According to r2SCAN, Ca$_4$Au$_{10}$In$_3$ (Cmce) has a number of electrons in occupied 5d states per Au atom of 9.8, a centroid of the occupied Au 5d PDOS (E$_F$ = 0) of -4.61 eV, a number of electrons in occupied 5s states per In atom of 1.5, a centroid of the occupied In 5s PDOS (E$_F$ = 0) of -5.74 eV, a number of electrons in occupied 5p states per In atom of 2.6 and a centroid of the occupied In 5p PDOS (E$_F$ = 0) of -3.27 eV.